DFT results

compound & theory & remark & adatom adsorption energy, E$_{ads}$ = E(slab+atom) − E(slab) − E(atom) [eV] \\
\hline
single adsorbed tungsten atom on (111)-oriented aluminum strained 3% in biaxial tension & RPBE & the same calculation in r2SCAN+rVV10 missed its lab check on metal adatoms; functionals disagree on its spin & -4.256 \\
Pb adatom on single-layer 1T-HfS$_2$ & HSE06+D3(BJ)//r²SCAN+rVV10 & the same calculation in r2SCAN+rVV10 missed its lab check on metal adatoms; the program warned about an electronic state; may depend on the cell and k-mesh & -1.884 \\
single adsorbed iridium atom on (111)-oriented silver strained 3% in biaxial tension & RPBE & the same calculation in r2SCAN+rVV10 missed its lab check on metal adatoms; functionals disagree on its spin & -2.775 \\
isolated Mo adatom on 2 ML of pseudomorphic Ti on Ta(110) & GGA-PBEsol & the same calculation in r2SCAN+rVV10 missed its lab check on metal adatoms; the added element's arrangement is assumed & -5.455 \\
a single P adatom on Au(100) & GGA-PBEsol & not checked against measurements & -4.594 \\
a single F adatom on Rh(111) & r²SCAN+rVV10 & not checked against measurements; the slab's magnetism may be an artefact & -3.730 \\
single Co adatom on Sb-substituted Cu(100) (Sb in 1/4 of the top layer) & r²SCAN+rVV10 & this method missed its lab check on metal adatoms; the adatom is metastable, as it's lower once it enters or rearranges the surface; the added element's arrangement is assumed & -2.930 \\
Bi adatom on Mo(211) & r²SCAN+rVV10 & this method missed its lab check on metal adatoms; the slab's magnetism may be an artefact & -4.809 \\
a single Au adatom on graphene under 3% of biaxial tension & r²SCAN+rVV10 & this method missed its lab check on metal adatoms & -0.564 \\
single Sn adatom on clean AlN(10-10) & HSE06+D3(BJ)//r²SCAN+rVV10 & the same calculation in r2SCAN+rVV10 missed its lab check on metal adatoms & -2.915 \\
single adsorbed Ru atom on Ru(0001) with I coadsorbed at 0.25 ML & GGA-PBEsol & the same calculation in r2SCAN+rVV10 missed its lab check on metal adatoms; functionals disagree on its spin; the added element's arrangement is assumed & -5.897 \\